compound & space group & system & functional & result & measured \\
\hline
TiReS$_{2}$Se$_{2}$ & R3m & - & PBE+D3(BJ) & DOS within ~0.2 eV of E$_{F}$ 0.691 states/eV per atom & - \\
tungsten molybdenum nitride (W$_{6}$MoN$_{7}$) & Cm & [010] axis strained uniaxially by -0.5% & SevenNet-l3i5 (machine-learned potential) & average volume per atom 10.4 Å³ per atom & - \\
titanium tin sulfide (TiSnS$_{4}$) & P$\bar{3}$m1 & fixed HfSnS$_{4}$ cell & LDA (VWN) & directional harmonic mean hole mass ⟨1/m$_{h}$*⟩⁻¹ 0.828 m_e & - \\
yttrium scandium oxide (YScO$_{3}$) & P3m1 & 4.5 GPa & B3LYP & calculated energy gap 5.70 eV & YScO3 (amorphous): band gap 6.0 eV (film) \\
iridium platinum palladium silicide (IrPt$_{2}$PdSi$_{4}$) & Pm & - & WC & DOS within ~0.2 eV of E$_{F}$ 0.244 states/eV per atom & - \\
ordered In$_{0.5}$Ga$_{1.5}$O$_{3}$ & R32 & - & DFT-PBEsol & total energy with respect to the R3-ordered phase 25.97 meV atom⁻¹ & - \\
ordered Ba$_{0.5}$Ca$_{0.5}$TiO$_{3}$ & P4/mmm & ordering with P4/mmm symmetry, 67% of pairs unlike & PET-OMAD-S (machine-learned potential) & total energy with respect to the Fm$\bar{3}$m-ordered phase -6.793 meV atom⁻¹ & - \\
ordered Sn$_{0.75}$Ge$_{0.25}$O$_{2}$ & C2/m & +4.5% biaxial strain in (010), no Poisson relaxation & PET-OMat-S (machine-learned potential) & total energy per atom referenced to zero strain 43.79 meV atom⁻¹; ⟨σ$_{∥}$⟩ (tension positive) 11.26 GPa & - \\
barium lanthanum iron oxide (BaLaFe$_{2}$O$_{6}$) & Fm$\bar{3}$m & spin polarization neglected & RPBE & average volume per atom 11.8 Å³ per atom & - \\
B3 HfN & - & - & DFT-PBEsol & crystallographic density D$_{x}$ 11.01 g/cm³; average nearest-neighbour interatomic distance 2.113 angstrom; cell parameter a 4.879 angstrom; minimum nearest-neighbour distance for Hf 2.113 angstrom & HfN (Fm-3m): density 14 g/cm³ (theoretical density) \\
cobalt nickel silicide (CoNi$_{2}$Si$_{6}$) & Immm & - & DFT-r2SCAN & first-shell Co bond distance (max.) 2.304 angstrom & - \\
IrBi3 & Im-3 & - & WC & DOS within ~0.4 eV of E$_{F}$ 0.348 states/eV per atom & - \\